Calculated properties

Crystal & Case & Method & Remark & Result \\
\hline
second transition state in the aqueous cleavage of the Si-N bond of Si(NHSiH$_{3}$)$_{2}$(NH$_{2}$)-NHSiH$_{3}$ (a silicon nitride cluster model) by H$_{3}$PO$_{4}$ with H$_{3}$O⁺ & 3 further explicit waters, etchant at 1 mol/L, its parts already together, associative path; at this point: H transfer & B3LYP-D4/C-PCM & - & distance between the central Si and the leaving N 1.806 Å; unsigned wavenumber of the imaginary mode 680 1/cm \\
transition state of the gas-phase ligand exchange Si(CH3)3(N(CH3)2) + GeH4 → SiH(CH3)3 + GeH3N(CH3)2 & reaction path with 2S+1 = 1 & ωB97X-D3(BJ) & - & d(Si–N) of the breaking bond 1.98 Å; Mayer bond order for the Si-N bond being cleaved 0.63; d(Ge–H) of the breaking bond 1.97 Å; Mayer bond order for the Ge-H bond being cleaved 0.29; interatomic distance R(Si-H) of the incipient bond 1.68 Å; Mayer bond order of the forming Si-H bond 0.59 \\
TS2 of Si-N scission by H$_{3}$PO$_{4}$(aq) (silicon nitride modeled as the cluster Si(OH)$_{3}$-NHSiH$_{3}$) & 1 further explicit water, etchant at 1 mol/L, associative path; at this point: Si-N breaks & B3LYP-D4/C-PCM & - & distance between the central Si and the leaving N 2.532 Å; unsigned wavenumber of the imaginary mode 124 1/cm \\
intermediate IM1 of aqueous-phase Si–N cleavage by HF in the Si3N4 model cluster SiF$_{3}$-N(SiH$_{3}$)$_{2}$ & 6 further explicit waters, etchant at 1 mol/L, associative path; at this point: adduct & B3LYP-D4/C-PCM & - & distance between the central Si and the leaving N 1.727 Å \\
intermediate of the aqueous H$_{3}$PO$_{4}$ reaction breaking the Si-N linkage in the SiN_x cluster model Si(OH)$_{3}$-NHSiH$_{3}$ & 6 further explicit waters, etchant at 1 mol/L, associative path; at this point: adduct & B3LYP-D4/C-PCM & - & distance between the central Si and the leaving N 1.987 Å \\
the gas-phase protolysis SiH3N(CH3)2 + CH3CH2OH → SiH3OCH2CH3 + HN(CH3)2 & - & ωB97X-D3(BJ) & - & Si–N bond distance (reacting bond, first reactant) 1.72 Å; MBO of the reacting Si–N bond in reactant 1 1.11; Hirshfeld charge q_Si in reactant 1 0.34 e; separation between the H and O atoms of the second reactant's reacting bond 0.96 Å; Mayer bond order in reactant 2 of the H–O bond involved in the reaction 0.98 \\
fourth transition state in the aqueous cleavage of the Si-N bond of Si(CH3)(NH2)2-NHSiH3 (a cluster model of SiCN) by HF2⁻ with NH4⁺ & 3 further explicit waters, etchant at 1 mol/L, its parts already together, associative path; at this point: H transfer & B3LYP-D4/C-PCM & - & distance between the central Si and the leaving N 1.915 Å; unsigned wavenumber of the imaginary mode 976 1/cm \\
first intermediate along the aqueous acid-hydrolysis pathway, with H$_{3}$O⁺, for the Si-N bond of SiF$_{3}$-NHCH$_{3}$ (SiCN cluster) & 3 further explicit waters, etchant at 1 mol/L, associative path; at this point: adduct & B3LYP-D4/C-PCM & - & distance between the central Si and the leaving N 1.911 Å; interatomic distance between Si and O in the new bond 1.761 Å; entering group–reaction centre–leaving group bond angle 176 degrees \\
intermediate in the aqueous cleavage of the Si-N bond of Si(OH)F2-NHSiH3 (a cluster model of silicon nitride) by HF with HCl & 3 further explicit waters, etchant at 1 mol/L, its parts already together, associative path; at this point: adduct & B3LYP-D4/C-PCM & - & distance between the central Si and the leaving N 1.942 Å \\
second transition state of Si-N bond breaking during aqueous etching of SiCN with H$_{3}$PO$_{4}$ (modeled by the Si(OH)$_{3}$-N(CH$_{3}$)SiH$_{3}$ cluster) & 3 further explicit waters, etchant at 1 mol/L, associative path; at this point: Si-N breaks & B3LYP-D4/C-PCM & a structure keeps a stray imaginary mode & distance between the central Si and the leaving N 2.437 Å; unsigned wavenumber of the imaginary mode 134 1/cm \\
the first intermediate in the aqueous cleavage of the Si-N bond of Si(NH2)F2-N(SiH3)2 (a cluster model of silicon nitride) by HF with HCl & 3 further explicit waters, etchant at 1 mol/L, its parts already together, associative path; at this point: adduct & B3LYP-D4/C-PCM & - & distance between the central Si and the leaving N 1.720 Å \\
first transition state in aqueous cleavage of the Si-N bond of Si(OH)$_{3}$-NHSiH$_{3}$ (cluster model of silicon nitride) by F⁻ & 6 further explicit waters, etchant at 1 mol/L, associative path; at this point: Si-F forms & B3LYP-D4/C-PCM & - & distance between the central Si and the leaving N 1.713 Å; unsigned wavenumber of the imaginary mode 136 1/cm; silicon–fluorine separation along the forming bond 2.210 Å; angle between the incoming and leaving groups at the reaction center 79 degrees \\
the third intermediate in the aqueous cleavage of the Si-N bond of SiF3-N(SiH3)2 (a cluster model of silicon nitride) by F⁻ & 2 further explicit waters, etchant at 1 mol/L, associative path; at this point: adduct & B3LYP-D4/C-PCM & - & distance between the central Si and the leaving N 2.068 Å; interatomic distance between Si and O in the new bond 1.742 Å; entering group–reaction centre–leaving group bond angle 88 degrees \\
the reactant complex of the gas-phase ligand exchange Rh(Me-amd)(CO)2 + SiH2Cl2 → RhCl(CO)2 + SiH2ClN(C(CH3)(NCH3))(CH3) & singlet; Me-amd: N,N'-dimethylacetamidinate & ωB97X-D3(BJ) & - & r(Si–N) for the bond made in the reaction 2.69 Å; Si–N Mayer BO (bond made in the reaction) 0.11 \\
TS2 of Si-N scission by HF(aq) (silicon nitride modeled as the cluster SiF$_{3}$-N(SiH$_{3}$)$_{2}$) & 1 further explicit water, etchant at 1 mol/L, associative path; at this point: H transfer & B3LYP-D4/C-PCM & - & distance between the central Si and the leaving N 1.756 Å; unsigned wavenumber of the imaginary mode 176 1/cm \\
second Si–N cleavage intermediate of Si(NH$_{2}$)$_{2}$F-NHSiH$_{3}$ (SiN_x cluster model) in water with OH⁻ as the attacking species & 6 further explicit waters, etchant at 1 mol/L, associative path; at this point: adduct & B3LYP-D4/C-PCM & - & distance between the central Si and the leaving N 2.068 Å; interatomic distance between Si and O in the new bond 1.661 Å; entering group–reaction centre–leaving group bond angle 85 degrees \\